Task: estimate the ωB97X-D3(BJ) result for the NbI₄ + CH₃I abstraction channel of the gas-phase NbI₅ + CH₃ reaction.
Answer: ΔS_rxn at 298 K and 1 bar 8.9 J/(mol K)